According to DFT-r2SCAN, Cu6NiSn (Pmmn, orthorhombic) has a density of 9.08 g/cm³, an E_hull (compound itself excluded from the hull) of 15 meV atom⁻¹, a cohesive energy Ec of 3.95 eV per atom and a DOS at the Fermi level of 0.33 per eV per atom.
At the DFT-r2SCAN level, CaFeIn3O4 (Cm) shows a density of 6.53 g/cm³, an E_hull (compound itself excluded from the hull) of 72 meV atom⁻¹, a cohesive energy Ec of 4.50 eV per atom and a DOS at the Fermi level of 0.12 per eV per atom.